DFT results

Task: estimate the transition-state theory on rev-vdW-DF2//r2SCAN+rVV10 result for the reaction O-H* + ZrCp(NMe2)3 → O-Zr(C5H5)(NMe2)2* + HNMe2 (ZrCp(NMe2)3 = (cyclopentadienyl)tris(dimethylamido)zirconium) at a full inhibitor layer of butanethiol (bound by BuSH + OH* → C4H9S* + H2O; 3.3 per nm²) on amorphous HfO2 with 6.7 OH per nm² (1.19 nm² cell, gas at 10 Pa) (remark: not checked against measurements; a surface atom is drawn up, over an unknown barrier; from a constrained structure, not a true saddle; one patch of a glass that a learned potential made; with estimated vibrations).
Answer: log10 of the rate constant of the reaction from the adsorbed state in s⁻¹ (250 °C) -6.0